First-principles data

RhWZr₂ (P4/mmm, tetragonal)
functional: DFT-PBEsol
bulk elastic modulus: 182 GPa